Simulation summary

Fe2Pd3 (space group I4/mmm) by r²SCAN => heat of formation -0.1 eV per atom
Ni6RhPt (space group P4/mmm) by r²SCAN => heat of formation 0.0 eV per atom